Computed values

lead telluride (PbTe) in Cmcm by DFT (LDA) → bulk modulus 46 GPa [experimental value: PbTe (Fm-3m): bulk modulus 39.8 GPa]
AlIn4Mg4 in Cm by PET-OMAD-S (machine-learned potential) → bulk modulus 44 GPa
Cd7S7SeZn in R3m by Stillinger-Weber (force field) → bulk modulus 63 GPa
Ga3MnY2Zn4 in P-4m2 by PET-OMat-S (machine-learned potential) → bulk modulus 75 GPa
Pt3AgAu in P1 by EAM (force field) → bulk modulus 205 GPa
HfTi2Zn2Al2 in C2/m by SevenNet-0 (machine-learned potential) → bulk modulus 103 GPa
Ca4O5Pb in I4 by SevenNet-0 (machine-learned potential) → bulk modulus 88 GPa
GaHfRh6 in P4/mmm by PET-OMat-S (machine-learned potential) → bulk modulus 207 GPa
Cu2PdY4Zn in R-3m by MACE-MPA-0 (machine-learned potential) → bulk modulus 69 GPa
MoRhTi2 in Pm-3m by MACE-MPA-0 (machine-learned potential) → bulk modulus 182 GPa
zinc metasilicate (ZnSiO3) in R-3c by rigid-ion Morse (force field) → bulk modulus 251 GPa [experimental value: ZnSiO3 (ilmenite): bulk modulus 216 GPa (K' assumed 4, static compression XRD)]
CoLi3Ni12 in P4/mmm by DFT (r2SCAN) → bulk modulus 161 GPa
IrPdSr in Imma, on the lattice of SrIrNi by DFT (r2SCAN) → bulk modulus 187 GPa
NbRh in Pmma by DFT (PBEsol) → bulk modulus 242 GPa
GeNi4TiZn2 in P4/mmm by hybrid DFT (HSE06) → bulk modulus 168 GPa
FeGaIn in Pmmm by MACE-MPA-0 (machine-learned potential) → bulk modulus 85 GPa
AuPd3Ta4 in Pm by MACE-MPA-0 (machine-learned potential) → bulk modulus 184 GPa
F4H2Hg in C2/m by r2SCAN+D3(BJ) → bulk modulus 31 GPa
Ta3Si in I-4 by DFT (r2SCAN) → bulk modulus 220 GPa
CoCuIn8Ni2 in P422 by PET-OMat-S (machine-learned potential) → bulk modulus 62 GPa
CuMnO5P in P-1 by MACE-MPA-0 (machine-learned potential) → bulk modulus 83 GPa
Mo8TaZr3 in R3m by SevenNet-0 (machine-learned potential) → bulk modulus 199 GPa
AgScSiSe4 in I-4 by DFT (r2SCAN) → bulk modulus 32 GPa
BaCu2F2S2Sr in P4mm by SevenNet-0 (machine-learned potential) → bulk modulus 60 GPa